First-principles data

| Crystal | Space group | Case | Functional | Single-axis instantaneous local moment (frontier-band DMFT) [μ_B] |
|---|---|---|---|---|
| Mg5VO6 | P2/m, monoclinic | bands: r2scan, kelvin: 600 | r2SCAN+DMFT on the frontier bands at 600 K | 2.99 |
| GaVO3 | P6_3/mmc, hexagonal | - | r2SCAN+DMFT on the frontier bands at 600 K | 2 |
| V2Si2O7 | P-1 | u: 4.6, j: 0.5, bands: r2scan, kelvin: 600 | r2SCAN+DMFT on the frontier bands at 600 K with U = 4.6 eV and J = 0.5 eV | 2 |
| GeMoO4 | I4_1md, tetragonal | - | r2SCAN+DMFT on the frontier bands at 600 K | 1.98 |
| MgV2O5 | Cmcm, orthorhombic | - | r2SCAN+DMFT on the frontier bands at 600 K | 1 |
| Al2VO5 | Cmcm, orthorhombic | bands: r2scan, kelvin: 600 | r2SCAN+DMFT on the frontier bands at 600 K | 1 |
| ZnMo2O4 | Fd-3m, cubic | - | r2SCAN+DMFT on the frontier bands at 600 K | 2.9 |